Simulation summary

| Compound | System | Theory | Remark | Result |
|---|---|---|---|---|
| amorphous In-Ga-Zn oxide (In:Ga:Zn = 2:1:2) | In atom (bonded to 5 O; 3.54 Å from the defect) at an O vacancy holding two H (charge 0; as two H on metals; the missing O was bonded to 1 In, 1 Ga and 1 Zn; nearest metals Ga at 1.7 Å, Zn at 2.1 Å, In at 2.2 Å, Zn at 3.4 Å and Ga at 3.5 Å) | LAK on r2SCAN geometries | such values missed their lab check, which had only other elements; a learned potential made the glass | ¹¹⁵In nuclear quadrupole coupling constant (C_Q) -279 MHz |
| amorphous indium gallium oxide with an atomic In:Ga ratio of 1:2 | In atom (bonded to 6 O at 2.11 to 2.35 Å), defect-free, melt-quenched sample 7 | LAK on r2SCAN geometries | such values missed their lab check, which had only other elements; a learned potential made the glass | ¹¹⁵In nuclear quadrupole coupling constant (C_Q) 163 MHz |
| amorphous InGaZnO4 (cooled at 3 K/ps) | In atom (bonded to 6 O; 2.83 Å from the defect) at interstitial H (charge -1; as H on metal; nearest metals Ga at 1.8 Å, In at 1.9 Å, Ga at 2.6 Å, In at 2.8 Å and Zn at 3.5 Å) | LAK on r2SCAN geometries | such values missed their lab check, which had only other elements; a learned potential made the glass; usually not the lowest form at this charge; includes a lasting rearrangement of the glass | ¹¹⁵In nuclear quadrupole coupling constant (C_Q) -291 MHz |
| amorphous mixed oxide of indium, gallium and zinc in the atomic proportions 2:1:1 | In atom (bonded to 5 O and 1 H; to 5 O without the defect; 1.98 Å from the defect) at an O vacancy holding one H (charge -1; as H on metal; the missing O was bonded to 1 Ga and 2 Zn; nearest metals Zn at 1.6 Å, Ga at 1.6 Å, Zn at 2.6 Å, Zn at 2.7 Å and Zn at 3.4 Å) | DFT-r2SCAN | such values missed their lab check, which had only other elements; a learned potential made the glass; it may ionize in a larger cell; metals trap two of the electrons, and in HSE06 such forms are almost never as stable as charge +1 | ¹¹⁵In nuclear quadrupole coupling constant (C_Q) 197 MHz; EFG asymmetry parameter η 0.65 |
| amorphous mixed oxide of indium, gallium and zinc in the atomic proportions 4:1:1 | In atom (bonded to 6 O at 2.08 to 2.31 Å), defect-free, melt-quenched sample 7 | r2SCAN with semicore states | such values missed their lab check, which had only other elements; a learned potential made the glass | ¹¹⁵In nuclear quadrupole coupling constant (C_Q) -237 MHz |
| amorphous indium gallium oxide with an atomic In:Ga ratio of 2:1 | In atom (bonded to 6 O at 2.07 to 2.65 Å), defect-free, melt-quenched sample 5 | r2SCAN with semicore states | such values missed their lab check, which had only other elements; a learned potential made the glass | ¹¹⁵In nuclear quadrupole coupling constant (C_Q) 349 MHz |
| amorphous mixed oxide of indium, gallium and zinc in the atomic proportions 3:1:1 | In atom (bonded to 5 O and 1 H; to 6 O without the defect; 2.29 Å from the defect) at interstitial H (charge -1; as H on metal; nearest metals In at 1.8 Å, In at 2.3 Å, In at 2.7 Å, In at 3.0 Å and Ga at 3.2 Å) | DFT-r2SCAN | such values missed their lab check, which had only other elements; a learned potential made the glass; usually not the lowest form at this charge | ¹¹⁵In nuclear quadrupole coupling constant (C_Q) 267 MHz; EFG asymmetry parameter η 0.82 |
| amorphous mixed oxide of indium, gallium and zinc in the atomic proportions 2:3:1 | In atom (with a share of the trapped electrons; neighbours O at 2.13, 2.20, 2.37 and 2.42 Å; nearest metal Zn at 2.82 Å; 5.24 Å from the defect) at interstitial H (charge -1; as a hydroxyl; nearest metals Ga at 2.5 Å, In at 2.7 Å, In at 2.8 Å, In at 3.0 Å and Ga at 3.0 Å) | LAK on r2SCAN geometries | such values missed their lab check, which had only other elements; a learned potential made the glass; it may ionize in a larger cell; metals trap two of the electrons, and in HSE06 such forms are almost never as stable as charge +1 | ¹¹⁵In nuclear quadrupole coupling constant (C_Q) -280 MHz; EFG asymmetry parameter η 0.34 |
| amorphous In-Zn oxide (In:Zn = 1:1) | In atom (bonded to 5 O; 2.67 Å from the defect) at an O vacancy (charge +2; the missing O was bonded to 2 In and 2 Zn; nearest metals In at 2.4 Å, In at 2.7 Å, Zn at 2.7 Å, Zn at 2.7 Å and Zn at 2.7 Å) | DFT-r2SCAN | such values missed their lab check, which had only other elements; a learned potential made the glass | ¹¹⁵In nuclear quadrupole coupling constant (C_Q) -214 MHz; EFG asymmetry parameter η 0.41 |
| amorphous indium zinc oxide with an atomic In:Zn ratio of 5:1 | In atom (bonded to 6 O; 3.18 Å from the defect) at an O vacancy (charge 0; the missing O was bonded to 3 In; nearest metals In at 2.3 Å, In at 2.3 Å, In at 2.4 Å, In at 2.8 Å and In at 3.2 Å) | LAK on r2SCAN geometries | such values missed their lab check, which had only other elements; a learned potential made the glass | ¹¹⁵In nuclear quadrupole coupling constant (C_Q) 169 MHz |
| amorphous mixed oxide of indium, gallium and zinc in the atomic proportions 3:2:1 | In atom (bonded to 5 O; 3.64 Å from the defect) at an O vacancy (charge +2; the missing O was bonded to 1 In, 1 Ga and 1 Zn; nearest metals Ga at 2.1 Å, Zn at 2.1 Å, In at 2.2 Å, Ga at 3.1 Å and Ga at 3.3 Å) | LAK on r2SCAN geometries | such values missed their lab check, which had only other elements; a learned potential made the glass | ¹¹⁵In nuclear quadrupole coupling constant (C_Q) -213 MHz |
| amorphous mixed oxide of indium, gallium and zinc in the atomic proportions 5:1:3 | In atom (bonded to 6 O at 2.10 to 2.42 Å), defect-free, melt-quenched sample 5 | r2SCAN with semicore states | such values missed their lab check, which had only other elements; a learned potential made the glass | ¹¹⁵In nuclear quadrupole coupling constant (C_Q) -184 MHz |
| amorphous indium gallium oxide with an atomic In:Ga ratio of 3:1 | In atom (bonded to 6 O at 2.08 to 2.34 Å), defect-free, melt-quenched sample 6 | r2SCAN with semicore states | such values missed their lab check, which had only other elements; a learned potential made the glass | ¹¹⁵In nuclear quadrupole coupling constant (C_Q) 132 MHz |
| amorphous mixed oxide of indium, gallium and zinc in the atomic proportions 4:2:3 | In atom (bonded to 5 O; 3.38 Å from the defect) at an O vacancy (charge +2; the missing O was bonded to 4 In; nearest metals In at 2.3 Å, In at 2.5 Å, In at 2.6 Å, Zn at 3.2 Å and In at 3.4 Å) | HSE06 on r2SCAN geometries | such values missed their lab check, which had only other elements; a learned potential made the glass; the sign means little, as η is near 1 | ¹¹⁵In nuclear quadrupole coupling constant (C_Q) -378 MHz |
| amorphous mixed oxide of indium, gallium and zinc in the atomic proportions 3:1:2 | In atom (bonded to 5 O; to 6 O without the defect; 2.63 Å from the defect) at an O vacancy (charge +2; the missing O was bonded to 2 In and 1 Zn; nearest metals Zn at 2.2 Å, In at 2.6 Å, In at 2.6 Å, Zn at 2.9 Å and In at 3.1 Å) | HSE06 on r2SCAN geometries | such values missed their lab check, which had only other elements; a learned potential made the glass | ¹¹⁵In nuclear quadrupole coupling constant (C_Q) -298 MHz |
| amorphous In-Ga-Zn oxide (In:Ga:Zn = 2:1:3) | In atom (bonded to 4 O and 1 H; to 5 O without the defect; 2.07 Å from the defect) at interstitial H (charge -1; as H on metal; nearest metals Ga at 1.6 Å, In at 2.1 Å, In at 2.9 Å, Zn at 3.4 Å and Ga at 3.7 Å) | DFT-r2SCAN | such values missed their lab check, which had only other elements; a learned potential made the glass; usually not the lowest form at this charge; includes a lasting rearrangement of the glass; the sign means little, as η is near 1 | ¹¹⁵In nuclear quadrupole coupling constant (C_Q) 166 MHz; EFG asymmetry parameter η 0.99 |
| amorphous In-Ga-Zn oxide (In:Ga:Zn = 1:4:1) | In atom (bonded to 6 O; 3.27 Å from the defect) at an O vacancy holding two H (charge +2; as one H on metal and a hydroxyl; the missing O was bonded to 1 In, 1 Ga and 2 Zn; nearest metals Zn at 1.9 Å, Zn at 2.0 Å, Ga at 2.2 Å, In at 2.4 Å and Ga at 3.5 Å) | DFT-r2SCAN | such values missed their lab check, which had only other elements; a learned potential made the glass; the structure isn't a minimum in HSE06; the sign means little, as η is near 1 | ¹¹⁵In nuclear quadrupole coupling constant (C_Q) 240 MHz; EFG asymmetry parameter η 0.95 |
| amorphous indium zinc oxide with an atomic In:Zn ratio of 1:3 | In atom (bonded to 5 O; 3.65 Å from the defect) at an O vacancy (charge +2; the missing O was bonded to 1 In and 4 Zn; nearest metals Zn at 2.0 Å, Zn at 2.1 Å, Zn at 2.3 Å, In at 2.4 Å and Zn at 3.0 Å) | LAK on r2SCAN geometries | such values missed their lab check, which had only other elements; a learned potential made the glass; includes a lasting rearrangement of the glass; the sign means little, as η is near 1 | ¹¹⁵In nuclear quadrupole coupling constant (C_Q) 126 MHz |
| amorphous In2O3 | In atom (bonded to 5 O; 3.37 Å from the defect) at an O vacancy (charge +2; the missing O was bonded to 3 In; nearest metals In at 2.3 Å, In at 2.4 Å, In at 3.3 Å, In at 3.4 Å and In at 4.0 Å) | DFT-r2SCAN | such values missed their lab check, which had only other elements; a learned potential made the glass; includes a lasting rearrangement of the glass | ¹¹⁵In nuclear quadrupole coupling constant (C_Q) 185 MHz; EFG asymmetry parameter η 0.59 |
| amorphous indium zinc oxide with an atomic In:Zn ratio of 1:2 | In atom (bonded to 5 O; to 6 O without the defect; 2.19 Å from the defect) at an O vacancy (charge +2; the missing O was bonded to 3 In and 1 Zn; nearest metals In at 2.2 Å, Zn at 2.2 Å, In at 2.5 Å, In at 2.5 Å and Zn at 3.2 Å) | LAK on r2SCAN geometries | such values missed their lab check, which had only other elements; a learned potential made the glass; includes a lasting rearrangement of the glass; the sign means little, as η is near 1 | ¹¹⁵In nuclear quadrupole coupling constant (C_Q) -252 MHz |
| amorphous mixed oxide of indium, gallium and zinc in the atomic proportions 1:1:2 | In atom (bonded to 5 O; 3.97 Å from the defect) at an O vacancy holding one H (charge -1; as H on metal; the missing O was bonded to 1 In, 1 Ga and 2 Zn; nearest metals In at 2.0 Å, Zn at 2.0 Å, Zn at 2.1 Å, Ga at 2.2 Å and Zn at 3.4 Å) | LAK on r2SCAN geometries | such values missed their lab check, which had only other elements; a learned potential made the glass; metals trap two of the electrons, and in HSE06 such forms are almost never as stable as charge +1; the sign means little, as η is near 1 | ¹¹⁵In nuclear quadrupole coupling constant (C_Q) -158 MHz |
| amorphous indium zinc oxide with an atomic In:Zn ratio of 2:1 | In atom (bonded to 5 O; to 6 O without the defect; 2.23 Å from the defect) at an O vacancy (charge +2; the missing O was bonded to 3 In; nearest metals In at 1.9 Å, In at 2.2 Å, In at 2.5 Å, In at 3.0 Å and In at 3.2 Å) | DFT-r2SCAN | such values missed their lab check, which had only other elements; a learned potential made the glass | ¹¹⁵In nuclear quadrupole coupling constant (C_Q) 273 MHz; EFG asymmetry parameter η 0.78 |
| amorphous In-Ga-Zn oxide (In:Ga:Zn = 1:2:1) | In atom (bonded to 6 O; 2.67 Å from the defect) at interstitial H (charge +1; as a hydroxyl; nearest metals Zn at 2.4 Å, Ga at 2.5 Å, In at 2.7 Å, Zn at 2.8 Å and Zn at 2.9 Å) | HSE06 on r2SCAN geometries | such values missed their lab check, which had only other elements; a learned potential made the glass | ¹¹⁵In nuclear quadrupole coupling constant (C_Q) -178 MHz |
| amorphous In-Ga-Zn oxide (In:Ga:Zn = 1:3:6) | In atom (bonded to 5 O; 3.66 Å from the defect) at an O vacancy with one H 2.9 Å away (charge -1; as H on metal; the missing O was bonded to 1 Ga and 3 Zn; the metals nearest to the vacant site are Zn at 1.7 Å, Ga at 1.7 Å, Zn at 1.7 Å, Zn at 2.6 Å and Zn at 2.9 Å) | HSE06 on r2SCAN geometries | such values missed their lab check, which had only other elements; a learned potential made the glass; metals trap two of the electrons, and in HSE06 such forms are almost never as stable as charge +1 | ¹¹⁵In nuclear quadrupole coupling constant (C_Q) 237 MHz |